r2SCAN+rVV10 run on HoTe3 in Cmcm, (010) surface finished: surface energy = 0.19 J/m2
r²SCAN run on HoGa6 in P4/nbm, (201) surface finished: surface energy = 0.77 J/m2
r²SCAN run on Cu2SiSeS2 in Imm2, (121) surface (remark: may be polar) finished: surface energy = 0.47 J/m2
r²SCAN run on (01-1) Cu19Sn16 surface in P1, No. 1 finished: surface energy = 0.82 J/m2
r²SCAN run on (010) Hf14MoO32Zr surface in P1, No. 1 finished: surface energy = 1.58 J/m2
rev-vdW-DF2 run on (01-11) 1T-molybdenum disulphide surface in P-3m1, No. 164 (remark: perhaps lowered by a distortion) finished: surface energy = 0.35 J/m2
r²SCAN run on (11-21) HfSn2 surface in P6222, No. 180 finished: surface energy = 1.11 J/m2
r2SCAN+rVV10 run on Ga2Se3 (digallium triselenide) in R-3m, No. 166, (0001)-oriented surface finished: surface energy = 0.16 J/m2
r²SCAN run on (100) AlC4Ti6 surface in Pmma, No. 51 finished: surface energy = 2.13 J/m2
r²SCAN run on (01-11) Hf2N2S surface in P-3m1, No. 164 finished: surface energy = 1.15 J/m2
r²SCAN run on Ca2Al3Si in R-3m, (20-25) surface finished: surface energy = 0.98 J/m2
r2SCAN+rVV10 run on Sc2BiTe in Pbcm, (211) surface finished: surface energy = 0.99 J/m2
RPBE run on (130) Ge2Pd3 surface in Cmcm, No. 63 finished: surface energy = 0.68 J/m2
r²SCAN run on (010) AcAl12N24Sc11 surface in Pm, No. 6 finished: surface energy = 1.44 J/m2
r²SCAN run on (100) GeNiZr surface in Pnma, No. 62, non-spin-polarized finished: surface energy = 2.28 J/m2
r²SCAN run on Zr3CdN in Pm-3m, (100) surface finished: surface energy = 1.69 J/m2